DFT results

Fe$_4$CoAl$_2$ (space group R-3m, #166), at 4 GPa by PBEsol → spin polarisation near the Fermi level 26.92 %, largest spin moment on one atom 2.015 μB, magnetocrystalline anisotropy (positive for an easy axis) 0.087 meV/atom, magnetocrystalline anisotropy per volume (positive for an easy axis) 1.269 MJ/m³, orbital moment of the most magnetic element 0.039 μB
L12 Fe3Ga (space group Pm-3m) by r2SCAN → density of states within about 0.2 eV of the Fermi level 0.388 states/eV per atom, mean Fermi velocity 3.610 10⁵ m/s, spin polarisation near the Fermi level -42.90 %, largest spin moment on one atom 2.586 μB [measured: Fe3Ga (Fm-3m): ordered moment 1.5 μB (for Fe, 298 K, site A)]
CdZn$_4$S$_3$Te$_2$ (space group Imm2, #44) by PET-OMAD-S (machine-learned potential) → formation energy -0.58 eV/atom
FeIr$_3$ (space group Pm-3m, #221) by rSCAN (remark: not the ground state; doubtful) → volume 13.3 Å³/atom
Ta$_2$TiMo$_5$ (space group I4/mmm, #139) by MS-PBEl → volume 16.0 Å³/atom
Na$_2$FeSnSe$_4$ (space group I-4, #82) by PBEsol (remark: not the ground state) → formation energy -0.55 eV/atom
Ca$_4$Co$_3$Ir$_3$Pb$_2$ (space group R-3m, #166), +2% biaxial strain in the (0001) plane by TASK → magnetic moment 0.38 μB/atom
PbSnMgTe$_3$ (space group Imm2, #44), +1% biaxial strain in the (100) plane by HSE06 → longest distance from Sn to its first shell of neighbours 3.305 Å, strain normal to the (100) plane -0.642 %